With r2SCAN+rVV10, we obtain for the reaction B-O + HF → B-F + H-O of one molecule with one B-O bond in borophosphosilicate glass with three B and two P to 14 Si (modelled as Si28B6P4O75) (at one 1.35 Å bond picked as typical, with the attacked B bonded to 3 O, and the leaving O to 1 B and 1 Si at an angle of 142° to the bond) (remark: this method missed its lab check on reaction energies; the glass is a bond-switching model) a free energy of reaction (each gas at 1 bar, 25 °C) of 0.07 eV, a free energy of reaction (each gas at 1 bar, 400 °C) of 0.61 eV and a free energy of reaction (each gas at 1 bar, 900 °C) of 1.29 eV.
Calculations on the reaction Si-N + HF → Si-F + H-N of one molecule with one Si-N bond in a-Hf₂Si₂O₅N₂ (at one 1.68 Å bond picked as typical, with the attacked Si bonded to 3 O and 1 N, and the leaving N to 2 Si and 1 Hf at angles of 117° and 121° to the bond) with r2SCAN+rVV10 (remark: this method missed its lab check on reaction energies; a learned potential made the glass; other bonds change too; the search is unsure in glasses with a metal; the molecule splits at another bond first) yield a free energy of reaction (each gas at 1 bar, 25 °C) of -0.13 eV, a free energy of reaction (each gas at 1 bar, 400 °C) of 0.47 eV and a free energy of reaction (each gas at 1 bar, 900 °C) of 1.24 eV.
With r2SCAN+rVV10, we obtain for the reaction Si-O + HF → Si-F + H-O of one molecule with one Si-O bond in amorphous SiOCN containing 11 atomic percent hydrogen (modeled as Si₄₀O₄₀N₁₈C₁₀H₁₄) (single 1.63 Å bond picked for low TS energy, attacked Si 4-fold coordinated by O, leaving O 2-fold coordinated by Si, bond angle at that O 144°) (remark: this method missed its lab check on reaction energies; the glass is a bond-switching model) a free energy of reaction (each gas at 1 bar, 25 °C) of -0.82 eV, a free energy of reaction (each gas at 1 bar, 400 °C) of -0.25 eV and a free energy of reaction (each gas at 1 bar, 900 °C) of 0.48 eV.
Calculations on the reaction Si-N + H2O → Si-OH + H-N of one molecule with one Si-N bond in amorphous SiBCN with 8% H (modelled as Si28B24N54C8H10) (at one 1.84 Å bond picked for a low transition state, with the attacked Si bonded to 4 N, and the leaving N to 3 Si at angles of 108° and 129° to the bond) with r2SCAN+rVV10 (remark: this method missed its lab check on reaction energies; the glass is a bond-switching model; this glass's gap and easiest reactions may be those of defects) yield a free energy of reaction (each gas at 1 bar, 25 °C) of -1.57 eV, a free energy of reaction (each gas at 1 bar, 400 °C) of -0.94 eV and a free energy of reaction (each gas at 1 bar, 900 °C) of -0.14 eV.
With r2SCAN+rVV10, we obtain for the reaction Si-CH3 + HCl → Si-Cl + CH4 of one molecule with one Si-CH3 bond in low-k organosilicate glass (SiCOH) with a 1:1 CH3:Si ratio (Si₂₂C₂₂O₃₃H₆₆ supercell) (scissile bond of 1.85 Å chosen to give a low-energy transition structure, attacked Si center bearing 2 O and 2 C, departing C bearing 3 H and 1 Si, angled 111°, 111° and 113° from that bond) (remark: this method missed its lab check on reaction energies; the glass is a bond-switching model) a free energy of reaction (each gas at 1 bar, with the by-product removed to the gas, 25 °C) of -1.06 eV, a free energy of reaction (each gas at 1 bar, with the by-product removed to the gas, 400 °C) of -1.03 eV and a free energy of reaction (each gas at 1 bar, with the by-product removed to the gas, 900 °C) of -0.95 eV.
With r2SCAN+rVV10, we obtain for the reaction Si-C + HCl → Si-Cl + H-C of one molecule with one Si-C bond in hydrogenated amorphous silicon carbonitride (SiCN:H) with 39% H (modelled as Si36N22C28H54) (at one 1.87 Å bond picked as typical, with the attacked Si bonded to 1 N and 3 C, and the leaving C to 2 H and 2 Si at angles of 105°, 113° and 117° to the bond) (remark: this method missed its lab check on reaction energies; the glass is a bond-switching model) a free energy of reaction (each gas at 1 bar, 25 °C) of 0.51 eV, a free energy of reaction (each gas at 1 bar, 400 °C) of 1.09 eV and a free energy of reaction (each gas at 1 bar, 900 °C) of 1.86 eV.